DFT results

Within vdW-DF-cx, MnCo (space group Pm-3m) is found to have a mean density of states in a window of roughly ±0.2 eV centred on E_F of 0.901 states/eV per atom, a ⟨v_F⟩ of 3.143 10⁵ m/s, a spin polarisation near the Fermi level of 81.59 %, a G_H of 109.5 GPa, an isotropic Young's modulus in the Voigt–Reuss–Hill (VRH) scheme of 280.6 GPa and a C11 of 314.4 GPa. Within DFT-HSE06, Co3Al2GeO8 (space group No. 44) (uniaxial [100] strain of -2.25%) is found to have a largest on-site spin moment of 2.499 μB. Ta2WMo3C6 (tantalum tungsten molybdenum carbide) (space group No. 8) (uniaxial [001] strain of +3%) was studied in DFT-PBE, where its cell volume per atom equals 10.9 Å^3/atom. Within r²SCAN+rVV10, Ta3W2C5 (tantalum tungsten carbide) (space group No. 166) (P = 4 GPa) (remark: doubtful) is found to have a mean density of states in a window of roughly ±0.2 eV centred on E_F of 0.309 states/eV per atom. Zr2CN (space group No. 166) (uniaxial [11-20] strain of -2.25%) was studied in DFT-PBEsol, where its mean density of states in a window of roughly ±0.2 eV centred on E_F equals 0.254 states/eV per atom, its ⟨v_F⟩ equals 8.172 10⁵ m/s, its E_strained − E_unstrained equals 8.685 meV atom⁻¹ and its applied uniaxial stress (σ > 0 for tension) equals -10.03 GPa. Within PBE0, SnGeSb2Te5 (space group No. 1) (44% unlike-species pairs, P1 ordering) (remark: doubtful: it includes the strain energy of another functional's geometry) is found to have a ΔE relative to the Cm configuration of -0.787 meV atom⁻¹. Pb2SSe (space group No. 123) (uniaxial [001] strain of -2%) was studied in MACE-MPA-0 (machine-learned potential), where its frequency of the lowest Γ-point optical mode (negative values denote imaginary frequencies) equals -48.39 cm⁻¹. Hg3Bi2S2Cl8 (space group No. 12) was studied in PBE+D3 (remark: doubtful: it includes the strain energy of another functional's geometry), where its formation energy equals -0.82 eV/atom.